Calculated properties

- aqueous Si(OSiH3)2(NH2)-NHSiH3 + H3PO4 + H3O⁺ reaction (Si–N cleavage, silicon oxynitride cluster model), associative route in 1 M pre-associated etchant with 3 extra explicit solvent waters: ωB97M-V/C-PCM//B3LYP-D4 (remark: this method missed its lab check) Gibbs free energy of the reactant complex relative to the separated reactants at 25 °C -9.0 kJ/mol, free energy of the Si–O bond-forming transition state TS1 relative to the isolated reactants at 25 °C -0.1 kJ/mol, ΔG of the first intermediate (adduct) vs. separated reactants at 25 °C -2.9 kJ/mol, Gibbs free energy of the second transition state (H transfer) relative to the separated reactants at 25 °C -6.8 kJ/mol, free energy of intermediate 2 (an adduct) with respect to the isolated reactants at 25 °C -36.2 kJ/mol, G(TS3, Si-N breaking) − ΣG(isolated reactants) at 25 °C -15.1 kJ/mol
- reactant complex of the gas-phase oxidative addition NbHCp2 + N2H4 → NbH(NH2)2Cp2, triplet spin state: r2SCAN-D4//ωB97X-D3(BJ) (remark: not checked against measurements) enthalpy change from the free reactants at 298 K -18.5 kJ/mol
- β-Si3N4(0001), surface coverage 6.0 NH2 nm⁻² and 6.0 NH nm⁻², reaction N-H* + RuCp2 → N-Ru(C5H5)* + CpH (first ligand exchange), surface cell area 1.50 nm²: rev-vdW-DF2//r2SCAN+rVV10 (remark: r2SCAN+rVV10 missed its lab check on barriers; the path ends above the lowest product, and the step's own rise may be far lower) overall barrier height, largest energy difference between any state and a later, higher one, counting desorption 3.07 eV
- Mo(110) slab with a p(2×1) array of O adatoms in threefold-coordinated hollows (½ monolayer), surface O atom (bonded to 3 Mo, and to Si of the adsorbate; 0.2 Å above the adsorbate-free surface's top heavy atom) beside the adsorbed product of the step SiH3(NiPr2) → SiH3* + NiPr2*, surface coverage 0.89 nm⁻²: r2SCAN on r2SCAN+rVV10 geometries (remark: the product may have lower forms) Bader atomic charge q(O) in the electronic ground state -1.45 e, final-state Bader charge of O, including the core-hole charge -0.93 e
- a-InZnO (In:Zn = 1:3), In atom (bonded to 5 O; 2.56 Å from the defect) at interstitial H (charge +1; as a hydroxyl; nearest metals Zn at 2.4 Å, Zn at 2.5 Å, In at 2.6 Å, In at 2.7 Å and In at 2.7 Å): r2SCAN (remark: not checked against measurements; a learned potential made the glass; without the cell's charged background, about 0.2 eV higher per unit of positive charge; with the core hole its sign may differ) initial-state In 1s core-level binding energy shift relative to the In average in the defect-free film 0.15 eV, initial-state In 1s core-level binding energy shift relative to the same atom in the defect-free structure 0.28 eV
- hydroxylated monoclinic HfO2(-111) surface (2.3 terminal OH/nm², 2.3 bridging OH/nm²), S atom (bonded to 3 F, and to O of the surface) of intact adsorbed SF4, surface coverage 0.76 nm⁻²: PBEsol ΔSCF on r2SCAN+rVV10 geometries (remark: not checked against measurements; partly dissociated, with a bond stretched by over 18%; at best metastable, as a reacted form is lower; less sure, as electrons probably drifted into a level that the hole pulls down) sulfur 2p3/2 core-electron binding energy shift (ΔCEBE) from S bonded to 4 F in gaseous SF4 -2.25 eV
- bare GaP(110), reaction GaCl(g) → GaCl* (adsorption of a growth species), 1.25 nm² surface cell: HSE06-D3(BJ)//r2SCAN+rVV10 (remark: its k-points omit Γ, so the gap may be too wide) calculated Eg of the thin slab (surface states included) before adsorption 2.34 eV, highest occupied state of the slab prior to adsorption, with respect to vacuum -6.03 eV, lowest unoccupied level of the slab before adsorption, relative to vacuum -3.69 eV, calculated band gap of the slab model with the adsorbed molecule 2.28 eV, highest occupied level of the slab with the molecule adsorbed, relative to vacuum -5.87 eV, slab LUMO energy with the molecule adsorbed, vacuum-referenced -3.59 eV
- Ta3N5 with an amorphous structure, reaction Ta-N + NH3 → Ta-NH2 + H-N of one molecule with one Ta-N bond, reaction at one typical 2.06 Å bond, where the attacked Ta has 5 N ligands and the departing N binds 4 Ta at 100°, 112° and 134° to that bond: transition-state theory on r2SCAN+rVV10 (remark: not checked against measurements; a learned potential made the glass; other bonds change too; may be several orders of magnitude too high; the search is unsure in glasses with a metal; the attacked bond doesn't fully break; no tunnelling or back reaction) log₁₀ k_eff (effective rate per bond in s⁻¹, equilibrium with 1 bar gas, 25 °C) -32.8
- wurtzite zinc oxide (space group P6_3mc, hexagonal), Al_Zn–Cu_Zn pair, charge +1, Cs symmetry, local vibrational mode: the 2nd highest of 7: HSE06 at r2SCAN's lattice (remark: its lab check passed, but had no case like this) harmonic vibrational frequency 697 cm-1
- orthorhombic strontium bismuth tantalate (space group Cmc2_1, orthorhombic), Hf_Sr defect: r2SCAN with HSE06 band edges + a hydrogenic model with r2SCAN's band mass (remark: spin-orbit coupling matters here, and is left out; less sure for a partly filled d or f shell; the host's gap is unsure) E(+2/+1) - E_VBM 3.76 eV, E_CBM - E(+2/+1) 0.00 eV, E(+1/0) - E_VBM 3.77 eV, E_CBM - E(+1/0) 0.00 eV
- a-GaZnO (Ga:Zn = 5:1), Ga atom (bonded to 4 O; 3.06 Å from the defect) at interstitial H (charge +1; as a hydroxyl; nearest metals Ga at 2.5 Å, Ga at 2.6 Å, Ga at 3.1 Å, Ga at 3.4 Å and Ga at 3.5 Å): LAK on r2SCAN geometries (remark: such values missed their lab check; a learned potential made the glass; the sign means little, as η is near 1) ⁷¹Ga quadrupolar coupling constant C_Q 20.1 MHz
- NiCl2 + SiCl3 → NiCl + SiCl4 (abstraction, gas phase): ωB97X-D3(BJ) 298 K reaction entropy at 1 bar -30.3 J/(mol K), ZPE contribution to the enthalpy of reaction 2.2 kJ/mol
- gas-phase dissociative electron attachment e⁻ + Co(CO)(NO)(NCMe) → Co(NO)(NCMe)⁻ + CO, NCMe: acetonitrile: CCSD(T)//ωB97X-D3(BJ) (remark: not checked against measurements; some of this molecule's thresholds have a large triples correction) thermochemical threshold at 0 K 0.35 eV
- cubic yttrium oxide, Co_Y defect, Y sublattice position coordinated by 6 O atoms, mean separation 2.28 Å, total spin magnetization 6 μB (charge state +2), 5 μB (charge state +1), metastable state of the +1 defect: DD-r2SCAN + one-dimensional multiphonon theory with HSE06 coupling (remark: the same atoms are lower as another defect; the spin is unsure; a lower electronic state was found; the host also self-traps holes; from an extrapolated curve; such values missed their lab check badly, and real capture can be far faster) hole capture cross-section σp at 300 K via direct multiphonon emission, defect charge q = +1 before capture 7.2e-19 cm²
- gaseous Co(SiCl3)(CO), name: carbonyl(trichlorosilyl)cobalt: CCSD(T)//ωB97X-D3(BJ) (remark: not checked against measurements) vertical ionization energy 9.22 eV, vertical electron affinity EA_v 1.93 eV
- amorphous phase of In-Ga-Zn-O with 5:1:6 cation stoichiometry, O atom (neighbours Zn at 1.96 Å (which has 4 O), Zn at 2.02 Å (4 O), Zn at 2.08 Å (3 O), In at 2.26 Å (6 O); 2.35 Å from the defect) at an O vacancy (charge 0; the missing O was bonded to 4 Zn; nearest metals Zn at 1.6 Å, Zn at 1.6 Å, Zn at 1.7 Å, Zn at 2.1 Å and Ga at 3.5 Å): HSE06 on r2SCAN geometries (remark: such values missed their lab check; a learned potential made the glass) ¹⁷O QCC (C_Q) -1.53 MHz, ηQ 0.60